DFT results

SevenNet-l3i5 (machine-learned potential) gives a neutral Hf vacancy (site 1 of 2) in Hf2GeSiO8 in I-4 (24-atom cell, from the pure elements) a defect formation energy of 16.57 eV.
DFT (PBE) gives the N3 Nb1 Ti2(001) surface in I4/mmm (slab thickness = 19.4 Å) a mean density of states in a window of roughly ±0.2 eV centred on E_F of 0.447 states/eV per atom.
Measurements on Si (Fd-3m) find a vacancy formation energy of 4 eV (single crystal, approximate value, deduced from VH4 complex concentration, quenching of hydrogen-doped samples). MACE-MPA-0 (machine-learned potential) gives a neutral Si vacancy (V_{Si}) in Si (relative to the pure elements, supercell of 54 atoms) a defect formation energy of 2.58 eV.
HSE06@PBE gives Ge2 N4 Sn1 in P2₁/m a computed smallest valence-to-conduction band gap at the same k-point of 2.527 eV.
DFT (PBEsol) gives the Au4 V1(110) surface in I4/m (slab thickness = 9.2 Å) a mean density of states in a window of roughly ±0.2 eV centred on E_F of 0.928 states/eV per atom, a spin polarisation in the vicinity of the Fermi level of 67.35 % and a largest on-site spin moment of 2.403 μB.
DFT (r2SCAN) gives a sheet of Ga2 Ge1 Te4 in R3m (N = 2 layers) (remark: doubtful) a vacuum work function of 4.89 eV.
DFT (PBEsol) predicts that ordered TlGaSe₀.₅S₁.₅ in Pma2 has a conduction-band effective mass of 0.31 m₀.
DFT (PBE) gives a neutral Cr antisite on the Ta site (Cr_{Ta}) in Cr4 Hf1 N6 Ta1 in P3m1 (48-atom simulation cell) (remark: not the ground state) a mean density of states in a window of roughly ±0.4 eV centred on E_F of 0.550 states/eV per atom, a spin polarisation in the vicinity of the Fermi level of 26.47 %, a total magnetization of the cell of 32.99 μB and a largest on-site spin moment of 1.749 μB.
DFT (PBE) gives the cubic TiH₂(111) surface (slab thickness = 17.9 Å) a surface energy γ of 1.30 J m-2.
DFT (PBEsol) predicts that ordered LiZnSb₀.₅P₀.₅ in P4̄m2 has a bulk elastic modulus of 56 GPa.
WC gives I at the Br position (I_{Br}) (site 1 of 2) in ordered LiBr₀.₅Cl₀.₅ in Imma (1 in every 8 substituted) (remark: doubtful: it includes the strain energy of another functional's geometry) a substitutional energy of 0.85 eV.
DFT (PBE) predicts that a neutral O vacancy (V_{O}) (site 3 of 3) in K1 Ni1 O9 P3 in R3 (28-atom simulation cell) has a total magnetization of the cell of 4 μB and a largest on-site spin moment of 1.652 μB.
AM05 predicts that ordered Si₀.₈₇₅Ge₀.₁₂₅ in P4̄3m has a transverse acoustic velocity v_T in polycrystalline form of 4.707 km/s and an elastic-constant Debye temperature T_D of 567.6 K.
DFT (PBEsol) gives a (111) film of Mg2 Si1 (~15 Å thick, outermost Mg replaced by Pb) an avg. NN distance r_NN of 2.758 angstrom, a z_max − z_min of the atomic positions of 13.63 angstrom and a shortest interatomic distance between a substituted site and the remainder of the film of 2.922 angstrom.
DFT (PBE) gives Ga at the Si position (Ga_{Si}) (site 3 of 6) in Mo1 Pt4 Si6 Ta1 in Pm (1 in every 12 substituted) a lattice parameter a of 5.541 angstrom, a b of 3.546 angstrom, a unit cell dimension c of 9.354 angstrom, an avg. dopant–NN distance (8 neighbors) of 2.664 angstrom and a relative change in mean atomic volume of 0.619 %.
PET-OMat-S (machine-learned potential) predicts that Mn at the Si position (Mn_{Si}) in ordered Ge₀.₈₇₅Si₀.₁₂₅ in P3m1 (1 in every 4 substituted) has a substitutional energy of 1.61 eV.
DFT (PBE) gives Ag1 Li1 O1 in P4̄2m a lattice parameter a of 4.480 angstrom and a unit cell dimension c of 8.972 angstrom.
When In0.5Ga0.5As (alloy, F-43m) is measured, the band gap is 0.72 eV (polycrystal, 300 K, direct, n = 5e16 to 2.5e18 cm-3, photoconductivity). DFT (PBEsol) gives the ordered In₀.₅Ga₀.₅As(112̄0) surface in P3m1 (slab thickness = 8.3 Å) a computed smallest valence-to-conduction band gap at the same k-point of 1.254 eV.
revPBE predicts that Ag1 Cl4 Cu3 in P4̄3m has an enthalpy of formation of -0.45 eV per atom.
DFT (PBE) predicts that Cl1 In1 in P2₁/m has a largest normal-mode wavenumber at the simulation cell's Brillouin-zone center of 121.7 1/cm.
HSE06@PBE predicts that a sheet of Sb2Te2S has a computed VBM–CBM gap of 1.02 eV.
DFT (PBEsol) predicts that a sheet of P1 Te2 Ti1 Zr1 has an avg. NN distance r_NN of 2.635 angstrom, a z_max − z_min of the atomic positions of 6.558 angstrom, a lattice parameter a of 3.680 angstrom, a b of 6.393 angstrom, an average distance between Ti and its 6 nearest neighbours of 2.652 angstrom and an average distance between Zr and its 6 nearest neighbours of 2.708 angstrom.
PBE0@PBE gives the Ba2 Cl2 P1 Rb1(112̄0) surface in P6̄m2 (slab thickness = 4.5 Å) a computed VBM–CBM gap of 2.45 eV.
DFT (PBE) gives a neutral Zr vacancy (V_{Zr}) in Cu1 Si2 Zr1 in P4/nmm (32-atom simulation cell) a mean density of states in a window of roughly ±0.4 eV centred on E_F of 0.390 states/eV per atom.